According to MS0, Zn4In2Ca in I4/mmm, no. 139 (remark: doubtful) has a density of states within about 0.4 eV of the Fermi level of 0.348 states/eV per atom.
At the hybrid DFT (HSE06) level, a neutral Ca-site vacancy (6-fold site) in Ca2RhGeSn in C2/m, no. 12 (supercell of 30 atoms) shows a density of states within about 0.4 eV of the Fermi level of 0.367 states/eV per atom.
According to DFT-PBEsol, a neutral Ag vacancy (site 1 of 2) in Ba4Ag2O in P21/m (28-atom cell) has a density of states within about 0.4 eV of the Fermi level of 0.722 states/eV per atom.
At the HSE06+D3(BJ) level, Se substituting for S (site 3 of 4) in Nb2MoReS8 in Imm2 (1 in 16) (remark: doubtful: the average over energy may be far from the value at the Fermi level itself, and can even change the other way) shows a density of states within about 0.4 eV of the Fermi level of 0.309 states/eV per atom.
According to N12, W8ZnN9 in R3m, no. 160 (pair in the far arrangement) (remark: doubtful: the average over energy may be far from the value at the Fermi level itself, and can even change the other way) has a density of states within about 0.4 eV of the Fermi level of 0.447 states/eV per atom.
At the r2SCAN+SOC level, PtRhScY in P4mm, no. 99 shows a density of states within about 0.4 eV of the Fermi level of 0.522 states/eV per atom.
At the GFN1-xTB (tight binding) level, SnGe5C2 in Pmm2, no. 25 shows a density of states within about 0.4 eV of the Fermi level of 0.251 states/eV per atom.
At the DFT (r2SCAN) level, O substituting for B (site 1 of 3) in BaYB12 in P4/mmm (1 in 24) shows a density of states within about 0.4 eV of the Fermi level of 0.070 states/eV per atom.
According to optB88-vdW, a neutral Bi-on-As antisite in BiPd5As in P4/mmm, no. 123 (supercell of 28 atoms) has a density of states within about 0.4 eV of the Fermi level of 0.526 states/eV per atom.
At the DFT-PBEsol level, a neutral Au-site vacancy in In3AgAu3Pd2 in P-62m, no. 189 (supercell of 27 atoms) shows a density of states within about 0.4 eV of the Fermi level of 0.367 states/eV per atom.
At the DFT-PBEsol level, a neutral Ba-site vacancy in Al4ZnAg3Ba2 in P-4m2, no. 115 (supercell of 40 atoms) shows a density of states within about 0.4 eV of the Fermi level of 0.602 states/eV per atom.
At the DFT (r2SCAN) level, TiMoSe2Te2 in P3m1 shows a density of states within about 0.4 eV of the Fermi level of 0.420 states/eV per atom.
At the DFT (LDA) level, CaMgAg4Au in I-4m2 shows a density of states within about 0.4 eV of the Fermi level of 0.381 states/eV per atom.
At the TM level, a neutral Co-on-Mo antisite in CoMoVTi in F-43m, no. 216 (supercell of 32 atoms) shows a density of states within about 0.4 eV of the Fermi level of 0.754 states/eV per atom, a spin polarisation near the Fermi level of 30.65 %, a net spin moment of the cell of 3.793 μB and a largest spin moment on one atom of 1.320 μB.
At the r2SCAN-L level, a substitutional Hg impurity at the In site in FeInF3 in Pm-3m, no. 221 (1 of 8 replaced) (remark: doubtful: the cells may be in different spin or electronic states, so their differences needn't come from the stated change) shows a density of states within about 0.4 eV of the Fermi level of 0.505 states/eV per atom.
At the DFT-PBEsol level, a substitutional In impurity at the Sn site (site 1 of 4) in Sn4CuAu3 in P-3m1, no. 164 (1 of 24 replaced) shows a density of states within about 0.4 eV of the Fermi level of 0.348 states/eV per atom.
At the r2SCAN+D3(BJ)-ATM+SOC level, D022 niobium trialuminide shows a density of states within about 0.4 eV of the Fermi level of 0.158 states/eV per atom.
At the DFT-PBEsol level, a neutral Ir-on-Ga antisite in GaIrRuMn in R3m, no. 160 (supercell of 32 atoms) shows a density of states within about 0.4 eV of the Fermi level of 0.662 states/eV per atom, a spin polarisation near the Fermi level of -4.98 %, a net spin moment of the cell of 0.244 μB and a largest spin moment on one atom of 3.003 μB.
According to BEEF-vdW, a neutral Zr-on-I antisite (3-fold site) in Zr6BI12 in R-3, no. 148 (supercell of 38 atoms) has a density of states within about 0.4 eV of the Fermi level of 0.326 states/eV per atom.
At the DFT (r2SCAN) level, a substitutional W impurity at the Mo site in Al2Mo3Ti3 in R32, no. 155 (1 of 12 replaced) shows a density of states within about 0.4 eV of the Fermi level of 1.004 states/eV per atom.
According to DFT (r2SCAN), neutral H at an interstitial site in InSc3S in Pm-3m, no. 221 (supercell of 40 atoms) has a density of states within about 0.4 eV of the Fermi level of 0.574 states/eV per atom.
At the DFT (r2SCAN) level, a neutral Au-on-Sn antisite (next to 1 Ag, 2 Au and 3 Pd) in Sn4AgAuPd2 in P2/m, no. 10 (supercell of 32 atoms) shows a density of states within about 0.4 eV of the Fermi level of 0.389 states/eV per atom.
According to BLYP, AlHgZn2Sr2 in P-6m2, no. 187 has a density of states within about 0.4 eV of the Fermi level of 0.644 states/eV per atom.
According to GFN1-xTB (tight binding), a neutral Ta-site vacancy in TaSi3C4 in Amm2, no. 38 (supercell of 32 atoms) has a density of states within about 0.4 eV of the Fermi level of 0.272 states/eV per atom.